Relaxed structures from a DFT study of these cases, among others:
- the reaction HF(g) → HF(surface, split or whole) on a rearranged form of amorphous Si3N4 with F and NH, after adsorbing 0.9 HF per nm²
- the removal of one surface atom as SiF4(g) on a rearranged form of amorphous Si3N4 with F and NH, after adsorbing 0.9 HF per nm²
- the removal of one surface atom as NH3(g) on a rearranged form of amorphous Si3N4 with F and NH, after adsorbing 0.9 HF per nm²
- the reaction HF(g) → HF(surface, split or whole) on a rearranged form of amorphous Si3N4 with F and NH, after adsorbing 1.7 HF per nm²
- the removal of one surface atom as SiF4(g) on a rearranged form of amorphous Si3N4 with F and NH, after adsorbing 1.7 HF per nm²
- the removal of one surface atom as NH3(g) on a rearranged form of amorphous Si3N4 with F and NH, after adsorbing 1.7 HF per nm²
- the reaction HF(g) → HF(surface, split or whole) on a rearranged form of amorphous Si3N4 with F and NH, after adsorbing 3.4 HF per nm²
- the removal of one surface atom as SiF4(g) on a rearranged form of amorphous Si3N4 with F and NH, after adsorbing 3.4 HF per nm²

They can include metastable forms and reference structures, such as a clean host or a free molecule. Learned potentials proposed many of the starting structures, and made any amorphous part.

The surface at one coverage (F9H22N41Si31), relaxed in r2SCAN+rVV10 with the first 39 atoms held:
103
Lattice="10.7284 0 0 0.5929 10.8538 0 0 0 28" pbc="T T F"
H 2.188 4.547 2
H 5.754 2.33 2.18
H 10.494 4.261 2.169
H 3.997 7.335 2.398
H 6.981 8.052 2.418
H 3.483 2.948 2.589
H 6.258 10.457 2.727
H 5.228 4.859 2.786
Si 1.007 4.577 2.898
H 1.956 8.568 3.009
H 10.335 1.802 3.178
N 3.734 6.919 3.282
Si 5.192 1.868 3.478
N 3.711 2.662 3.536
N 8.811 6.255 3.483
H 2.967 10.382 3.474
N 5.474 0.144 3.553
H 8.732 0.884 3.605
H 11.187 8.916 3.608
N 0.959 6.191 3.706
Si 7.428 7.49 3.714
N 8.138 0.096 3.828
Si 4.791 5.75 3.882
Si 2.231 7.385 3.867
N 10.335 8.554 4.019
N 1.193 3.546 4.276
Si 10.277 6.88 4.401
N 3.258 10.443 4.433
Si 10.619 2.415 4.501
N 6.178 6.616 4.522
Si 6.697 0.455 4.707
N 6.376 2.136 4.84
Si 2.889 3.427 4.774
Si 9.291 9.658 4.783
Si 8.696 4.95 4.914
N 7.897 8.588 4.904
N 9.094 3.269 4.985
N 3.942 4.813 5.137
N 2.371 7.853 5.543
Si 2.109 0.756 5.634
N 0.403 1.115 5.618
Si 3.491 9.252 5.646
Si 7.451 3.036 5.809
N 9.828 5.966 5.789
N 7.295 4.743 5.916
N 2.986 2.21 6.019
Si 6.738 8.963 6.128
Si 6.521 6.246 6.227
N 5.04 8.749 6.17
N 9.727 10.176 6.343
N 7.035 10.632 6.291
Si 4.09 5.063 6.847
N 3.032 10.457 6.834
Si 10.359 0.268 7.003
Si 2.073 7.104 7.135
N 7.263 7.61 7.109
H 9.265 9.629 7.064
N 7.368 2.206 7.299
N 5.143 6.306 7.28
N 2.541 5.452 7.419
Si 10.193 5.774 7.434
N 4.784 3.639 7.458
Si 6.358 0.818 7.638
Si 3.73 2.304 7.599
Si 4.771 7.975 7.718
H 10.424 3.412 7.813
N 0.466 7.159 7.758
N 10.924 4.298 7.851
N 9.953 1.534 8.121
N 3.084 8.123 8.107
N 4.728 1.011 8.201
N 0.832 9.906 8.189
H 5.381 3.794 8.262
Si 2.516 9.774 8.288
N 8.822 5.862 8.449
Si 1.743 4.343 8.494
Si 8.374 1.822 8.62
Si 8.014 7.325 8.602
N 2.467 2.785 8.683
Si 10.781 8.482 8.763
H 10.624 1.553 8.89
N 5.517 9.076 8.891
N 7.394 0.432 8.997
N 9.076 8.642 9.009
H 8.851 5.244 9.25
Si 4.914 10.645 9.356
N 3.224 10.566 9.632
H 2.688 2.653 9.668
F 8.416 2.896 9.786
F 7.022 7.078 9.832
H 5.79 8.603 9.752
Si 8.544 9.996 9.933
F 1.759 4.966 9.963
F 0.723 8.235 10.196
F 0.617 1.211 10.602
F 4.975 0.152 10.746
F 9.785 10.548 10.743
Si 1.902 0.366 11.03
F 7.548 9.455 11.023
F 2.825 1.524 11.601
H 1.915 9.15 11.937
N 2.207 10.075 12.212
H 1.821 10.332 13.107

The surface at one coverage (F11H24N41Si31), relaxed in r2SCAN+rVV10 with the first 39 atoms held:
107
Lattice="10.7284 0 0 0.5929 10.8538 0 0 0 28" pbc="T T F"
H 2.188 4.547 2
H 5.754 2.33 2.18
H 10.494 4.261 2.169
H 3.997 7.335 2.398
H 6.981 8.052 2.418
H 3.483 2.948 2.589
H 6.258 10.457 2.727
H 5.228 4.859 2.786
Si 1.007 4.577 2.898
H 1.956 8.568 3.009
H 10.335 1.802 3.178
N 3.734 6.919 3.282
Si 5.192 1.868 3.478
N 3.711 2.662 3.536
N 8.811 6.255 3.483
H 2.967 10.382 3.474
N 5.474 0.144 3.553
H 8.732 0.884 3.605
H 11.187 8.916 3.608
N 0.959 6.191 3.706
Si 7.428 7.49 3.714
N 8.138 0.096 3.828
Si 4.791 5.75 3.882
Si 2.231 7.385 3.867
N 10.335 8.554 4.019
N 1.193 3.546 4.276
Si 10.277 6.88 4.401
N 3.258 10.443 4.433
Si 10.619 2.415 4.501
N 6.178 6.616 4.522
Si 6.697 0.455 4.707
N 6.376 2.136 4.84
Si 2.889 3.427 4.774
Si 9.291 9.658 4.783
Si 8.696 4.95 4.914
N 7.897 8.588 4.904
N 9.094 3.269 4.985
N 3.942 4.813 5.137
N 2.371 7.853 5.543
Si 2.079 0.732 5.596
N 0.394 1.138 5.624
Si 3.475 9.254 5.658
Si 7.462 3.042 5.793
N 9.857 5.939 5.795
N 3.017 2.161 5.929
N 7.289 4.745 5.922
Si 6.725 8.953 6.13
Si 6.467 6.229 6.243
N 5.022 8.746 6.184
N 9.744 10.175 6.338
N 7.053 10.623 6.288
N 3.002 10.47 6.827
Si 3.902 5.074 6.893
Si 10.344 0.293 7.021
Si 1.976 7.24 7.12
N 7.205 7.597 7.129
H 9.274 9.632 7.059
N 2.341 5.598 7.193
N 7.313 2.254 7.29
H 0.385 3.617 7.334
N 5.066 6.258 7.281
Si 3.592 2.138 7.522
Si 10.183 5.832 7.471
Si 6.356 0.836 7.613
N 11.104 7.291 7.734
Si 4.727 7.955 7.727
N 4.141 3.687 7.934
H 1.814 5.088 7.906
N 10.847 4.341 7.982
N 4.717 0.969 8.117
N 9.898 1.56 8.097
N 3.043 8.186 8.124
N 0.83 9.982 8.236
F 2.165 1.987 8.296
Si 2.516 9.856 8.343
N 8.863 5.969 8.537
Si 8.34 1.891 8.603
Si 7.99 7.392 8.632
H 10.458 3.926 8.814
Si 10.743 8.568 8.798
H 10.575 1.622 8.854
N 5.491 9.041 8.906
N 7.353 0.51 9.01
N 9.028 8.741 9
H 8.589 5.186 9.113
Si 4.949 10.627 9.325
Si 4.195 3.813 9.661
N 3.276 10.69 9.653
F 8.44 2.977 9.758
H 5.725 8.568 9.778
F 7.009 7.128 9.867
Si 8.549 10.092 9.943
F 3.588 5.227 10.041
F 5.705 3.89 10.137
F 0.648 8.276 10.228
F 0.836 1.689 10.461
N 3.478 2.534 10.531
Si 2.354 1.245 10.622
F 5.058 0.141 10.698
F 9.825 10.685 10.674
F 7.627 9.558 11.102
H 4.064 2.464 11.415
F 2.45 0.774 12.13
H 6.116 2.642 12.519
N 5.211 2.271 12.784
H 5.314 1.267 12.877
H 4.987 2.639 13.7

The surface at one coverage (F11H24N41Si31), relaxed in r2SCAN+rVV10 with the first 39 atoms held:
107
Lattice="10.7284 0 0 0.5929 10.8538 0 0 0 28" pbc="T T F"
H 2.188 4.547 2
H 5.754 2.33 2.18
H 10.494 4.261 2.169
H 3.997 7.335 2.398
H 6.981 8.052 2.418
H 3.483 2.948 2.589
H 6.258 10.457 2.727
H 5.228 4.859 2.786
Si 1.007 4.577 2.898
H 1.956 8.568 3.009
H 10.335 1.802 3.178
N 3.734 6.919 3.282
Si 5.192 1.868 3.478
N 3.711 2.662 3.536
N 8.811 6.255 3.483
H 2.967 10.382 3.474
N 5.474 0.144 3.553
H 8.732 0.884 3.605
H 11.187 8.916 3.608
N 0.959 6.191 3.706
Si 7.428 7.49 3.714
N 8.138 0.096 3.828
Si 4.791 5.75 3.882
Si 2.231 7.385 3.867
N 10.335 8.554 4.019
N 1.193 3.546 4.276
Si 10.277 6.88 4.401
N 3.258 10.443 4.433
Si 10.619 2.415 4.501
N 6.178 6.616 4.522
Si 6.697 0.455 4.707
N 6.376 2.136 4.84
Si 2.889 3.427 4.774
Si 9.291 9.658 4.783
Si 8.696 4.95 4.914
N 7.897 8.588 4.904
N 9.094 3.269 4.985
N 3.942 4.813 5.137
N 2.371 7.853 5.543
Si 2.11 0.755 5.617
N 0.404 1.122 5.615
Si 3.537 9.243 5.681
Si 7.45 3.044 5.799
N 9.836 5.964 5.789
N 7.303 4.748 5.914
N 2.972 2.218 6.021
Si 6.523 6.256 6.215
Si 6.712 8.949 6.161
N 5.034 8.729 6.298
N 9.737 10.183 6.343
N 7.041 10.63 6.292
Si 4.099 5.072 6.831
N 3.044 10.488 6.833
Si 10.355 0.295 6.993
Si 2.08 7.136 7.132
N 7.292 7.597 7.128
H 9.249 9.659 7.063
N 5.147 6.297 7.191
N 7.364 2.222 7.293
N 2.558 5.482 7.444
Si 10.198 5.794 7.431
N 4.774 3.645 7.454
Si 6.362 0.826 7.625
Si 3.732 2.316 7.581
H 10.426 3.433 7.809
N 0.467 7.184 7.757
N 10.933 4.316 7.861
Si 4.769 7.854 7.986
N 9.947 1.572 8.106
N 3.031 8.17 8.131
N 4.736 1.05 8.195
H 5.401 3.801 8.232
N 0.834 9.961 8.206
Si 2.518 9.806 8.264
Si 1.755 4.351 8.467
N 8.85 5.875 8.471
Si 8.368 1.855 8.612
Si 8.044 7.341 8.615
N 2.469 2.792 8.694
Si 10.781 8.524 8.732
H 10.627 1.602 8.861
N 5.586 9.173 8.926
N 7.395 0.467 9.002
N 9.091 8.685 8.998
H 8.885 5.258 9.271
Si 4.948 10.701 9.351
F 4.724 6.934 9.494
N 3.241 10.599 9.633
H 2.775 2.726 9.662
F 8.422 2.925 9.786
H 5.893 8.751 9.801
F 7.176 7.145 9.937
Si 8.553 10.03 9.925
F 1.763 4.95 9.986
F 0.698 8.273 10.199
H 3.677 7.162 10.539
F 0.577 1.185 10.686
F 9.796 10.579 10.741
F 4.952 0.255 10.766
Si 1.898 0.386 10.985
F 7.567 9.522 11.047
H 2.332 6.328 11.064
H 2.34 7.974 11.24
N 2.92 7.136 11.289
F 2.801 1.433 11.738
F 2.126 10.111 12.034
H 3.333 7.041 12.21

The surface at one coverage (F11H24N41Si31), relaxed in r2SCAN+rVV10 with the first 39 atoms held:
107
Lattice="10.7284 0 0 0.5929 10.8538 0 0 0 28" pbc="T T F"
H 2.188 4.547 2
H 5.754 2.33 2.18
H 10.494 4.261 2.169
H 3.997 7.335 2.398
H 6.981 8.052 2.418
H 3.483 2.948 2.589
H 6.258 10.457 2.727
H 5.228 4.859 2.786
Si 1.007 4.577 2.898
H 1.956 8.568 3.009
H 10.335 1.802 3.178
N 3.734 6.919 3.282
Si 5.192 1.868 3.478
N 3.711 2.662 3.536
N 8.811 6.255 3.483
H 2.967 10.382 3.474
N 5.474 0.144 3.553
H 8.732 0.884 3.605
H 11.187 8.916 3.608
N 0.959 6.191 3.706
Si 7.428 7.49 3.714
N 8.138 0.096 3.828
Si 4.791 5.75 3.882
Si 2.231 7.385 3.867
N 10.335 8.554 4.019
N 1.193 3.546 4.276
Si 10.277 6.88 4.401
N 3.258 10.443 4.433
Si 10.619 2.415 4.501
N 6.178 6.616 4.522
Si 6.697 0.455 4.707
N 6.376 2.136 4.84
Si 2.889 3.427 4.774
Si 9.291 9.658 4.783
Si 8.696 4.95 4.914
N 7.897 8.588 4.904
N 9.094 3.269 4.985
N 3.942 4.813 5.137
N 2.371 7.853 5.543
Si 2.125 0.752 5.625
N 0.43 1.149 5.58
Si 3.494 9.259 5.649
Si 7.442 3.05 5.807
N 9.852 5.925 5.778
N 7.289 4.753 5.921
N 3.013 2.208 6.005
Si 6.471 6.239 6.234
N 5.043 8.759 6.179
Si 6.752 8.961 6.155
N 7.075 10.64 6.308
N 9.875 9.982 6.381
Si 3.919 5.107 6.849
N 3.024 10.452 6.827
Si 10.345 0.378 6.932
Si 1.975 7.242 7.097
N 7.236 7.573 7.115
N 2.338 5.581 7.25
N 7.234 2.293 7.317
N 5.058 6.301 7.254
Si 10.179 5.909 7.428
Si 6.317 0.846 7.649
N 11.063 7.394 7.578
Si 3.558 2.226 7.66
Si 4.709 7.984 7.722
N 4.35 3.757 7.839
Si 10.33 8.944 7.753
N 9.835 1.689 7.915
F 10.837 4.517 7.89
N 3.016 8.159 8.104
N 4.685 1.004 8.215
H 2.061 5.227 8.158
N 0.797 10.086 8.178
H 1.553 3.043 8.312
Si 2.456 9.817 8.308
H 10.647 2.015 8.43
N 8.895 5.957 8.512
Si 8.329 1.931 8.58
N 2.085 2.212 8.556
Si 8.002 7.376 8.625
N 9.013 8.754 8.874
N 5.491 9.057 8.895
N 7.383 0.537 9.012
H 8.713 5.181 9.131
F 6.508 4.579 9.226
Si 4.978 4.225 9.353
Si 4.867 10.613 9.376
H 2.063 2.092 9.564
N 3.221 10.454 9.679
F 8.512 2.95 9.785
H 5.754 8.572 9.753
F 4.242 5.526 9.907
F 7.064 7.158 9.894
Si 8.592 10.071 9.87
H 2.122 0.263 10.274
H 5.181 2.207 10.595
N 4.742 3.122 10.628
F 9.866 10.627 10.647
F 4.967 0.182 10.748
F 7.652 9.531 11.013
H 0.194 0.894 11.376
N 1.065 1.404 11.495
H 0.819 2.377 11.639
F 2.495 4.066 11.782
Si 3.936 3.485 12.062
H 1.476 1.087 12.367
F 3.764 2.179 12.919
F 4.664 4.55 12.954

The surface at one coverage (F13H26N41Si31), relaxed in r2SCAN+rVV10 with the first 39 atoms held:
111
Lattice="10.7284 0 0 0.5929 10.8538 0 0 0 28" pbc="T T F"
H 2.188 4.547 2
H 5.754 2.33 2.18
H 10.494 4.261 2.169
H 3.997 7.335 2.398
H 6.981 8.052 2.418
H 3.483 2.948 2.589
H 6.258 10.457 2.727
H 5.228 4.859 2.786
Si 1.007 4.577 2.898
H 1.956 8.568 3.009
H 10.335 1.802 3.178
N 3.734 6.919 3.282
Si 5.192 1.868 3.478
N 3.711 2.662 3.536
N 8.811 6.255 3.483
H 2.967 10.382 3.474
N 5.474 0.144 3.553
H 8.732 0.884 3.605
H 11.187 8.916 3.608
N 0.959 6.191 3.706
Si 7.428 7.49 3.714
N 8.138 0.096 3.828
Si 4.791 5.75 3.882
Si 2.231 7.385 3.867
N 10.335 8.554 4.019
N 1.193 3.546 4.276
Si 10.277 6.88 4.401
N 3.258 10.443 4.433
Si 10.619 2.415 4.501
N 6.178 6.616 4.522
Si 6.697 0.455 4.707
N 6.376 2.136 4.84
Si 2.889 3.427 4.774
Si 9.291 9.658 4.783
Si 8.696 4.95 4.914
N 7.897 8.588 4.904
N 9.094 3.269 4.985
N 3.942 4.813 5.137
N 2.371 7.853 5.543
Si 2.075 0.801 5.545
N 0.395 1.198 5.503
Si 7.518 3.01 5.778
N 9.856 5.923 5.783
Si 3.299 9.324 5.801
N 7.285 4.721 5.912
N 2.985 2.2 6.008
Si 6.474 6.209 6.213
Si 6.719 8.986 6.166
N 10.08 9.959 6.329
N 7.26 10.612 6.311
N 4.951 8.957 6.405
Si 0.067 0.098 6.796
Si 3.946 5.061 6.829
N 2.393 10.471 6.803
N 2.313 5.403 7.146
Si 1.93 7.085 7.091
H 9.549 9.613 7.122
N 5.053 6.276 7.164
N 7.178 7.595 7.151
N 7.764 2.162 7.269
H 0.464 3.447 7.3
Si 10.115 5.546 7.419
Si 6.621 0.862 7.645
Si 3.717 2.248 7.596
N 4.503 3.733 7.695
N 10.322 3.821 7.672
Si 4.694 7.859 7.752
N 0.392 6.936 7.872
N 4.944 1.139 7.964
Si 9.302 2.475 8.134
H 2.049 5.089 8.079
N 3.007 7.939 8.126
N 10.304 1.06 8.156
H 4.563 0.291 8.379
N 8.755 5.77 8.428
H 5.137 3.917 8.46
H 1.699 1.516 8.582
Si 7.941 7.227 8.633
N 2.443 2.187 8.748
H 10.398 0.665 9.083
N 9.026 8.503 9.119
N 7.001 0.099 9.155
H 8.71 5.155 9.232
Si 10.628 7.824 9.24
N 5.251 8.345 9.306
H 5.842 9.154 9.444
Si 2.664 8.846 9.538
N 0.982 9.103 9.514
F 8.831 2.737 9.634
F 3.297 10.31 9.613
H 6.455 0.627 9.837
F 1.951 4.522 10.039
F 7.167 6.83 9.984
Si 8.536 9.858 10.017
Si 2.307 2.988 10.21
F 4.65 5.941 10.182
H 0.679 9.706 10.27
F 10.604 6.847 10.504
Si 4.77 7.442 10.715
F 9.778 10.583 10.7
F 3.641 2.965 11.043
N 3.156 8.02 10.979
F 1.149 2.339 11.053
F 7.659 9.443 11.268
N 5.616 7.537 12.15
H 6.593 7.314 12.221
Si 2.289 7.798 12.404
F 0.985 8.684 12.419
F 1.887 6.308 12.674
H 5.286 8.099 12.916
F 3.139 8.254 13.653

The surface at one coverage (F13H26N41Si31), relaxed in r2SCAN+rVV10 with the first 39 atoms held:
111
Lattice="10.7284 0 0 0.5929 10.8538 0 0 0 28" pbc="T T F"
H 2.188 4.547 2
H 5.754 2.33 2.18
H 10.494 4.261 2.169
H 3.997 7.335 2.398
H 6.981 8.052 2.418
H 3.483 2.948 2.589
H 6.258 10.457 2.727
H 5.228 4.859 2.786
Si 1.007 4.577 2.898
H 1.956 8.568 3.009
H 10.335 1.802 3.178
N 3.734 6.919 3.282
Si 5.192 1.868 3.478
N 3.711 2.662 3.536
N 8.811 6.255 3.483
H 2.967 10.382 3.474
N 5.474 0.144 3.553
H 8.732 0.884 3.605
H 11.187 8.916 3.608
N 0.959 6.191 3.706
Si 7.428 7.49 3.714
N 8.138 0.096 3.828
Si 4.791 5.75 3.882
Si 2.231 7.385 3.867
N 10.335 8.554 4.019
N 1.193 3.546 4.276
Si 10.277 6.88 4.401
N 3.258 10.443 4.433
Si 10.619 2.415 4.501
N 6.178 6.616 4.522
Si 6.697 0.455 4.707
N 6.376 2.136 4.84
Si 2.889 3.427 4.774
Si 9.291 9.658 4.783
Si 8.696 4.95 4.914
N 7.897 8.588 4.904
N 9.094 3.269 4.985
N 3.942 4.813 5.137
N 2.371 7.853 5.543
Si 2.11 0.748 5.622
N 0.417 1.132 5.613
Si 3.486 9.256 5.654
Si 7.457 3.039 5.803
N 9.848 5.951 5.783
N 7.295 4.746 5.927
N 3.012 2.199 6.01
Si 6.739 8.953 6.144
Si 6.477 6.232 6.233
N 5.036 8.752 6.177
N 9.751 10.173 6.336
N 7.05 10.63 6.298
N 3.007 10.458 6.832
Si 3.918 5.091 6.853
Si 10.375 0.281 7.004
Si 2.012 7.188 7.1
N 7.235 7.577 7.128
H 9.302 9.611 7.055
N 2.342 5.527 7.242
N 5.067 6.284 7.248
N 7.3 2.266 7.311
Si 10.216 5.838 7.427
Si 6.365 0.831 7.638
Si 3.636 2.212 7.621
F 10.736 4.344 7.693
N 0.417 7.249 7.727
Si 4.742 7.968 7.723
N 4.36 3.742 7.855
N 9.957 1.597 8.029
H 10.566 2.406 7.967
N 3.057 8.133 8.097
N 4.737 0.999 8.201
H 2.052 5.228 8.195
N 0.821 9.941 8.212
Si 2.508 9.789 8.321
Si 8.402 1.889 8.575
F 2.344 2.134 8.564
N 8.958 5.941 8.551
Si 8.031 7.347 8.624
Si 10.764 8.532 8.782
N 5.523 9.059 8.891
N 7.449 0.492 8.983
H 8.593 5.109 8.992
N 9.057 8.698 8.996
F 6.58 4.608 9.068
Si 5.074 4.217 9.331
Si 4.886 10.615 9.369
F 8.507 2.957 9.746
N 3.25 10.466 9.668
H 5.77 8.573 9.753
F 4.384 5.51 9.946
F 7.053 7.116 9.862
Si 8.573 10.053 9.931
N 1.496 5.233 10.091
F 0.677 8.223 10.209
H 2.114 0.284 10.264
H 0.501 5.241 10.293
H 0.438 1.746 10.443
H 5.304 2.142 10.429
H 1.863 6.105 10.459
N 4.989 3.092 10.595
F 5 0.205 10.728
H 1.896 4.495 10.66
F 9.838 10.601 10.717
F 7.585 9.553 11.044
N 1.002 1.353 11.188
H 1.382 2.119 11.731
H 0.369 0.835 11.785
Si 4.594 3.397 12.204
F 3.036 3.59 12.403
F 5.25 4.715 12.744
F 5.031 2.189 13.098
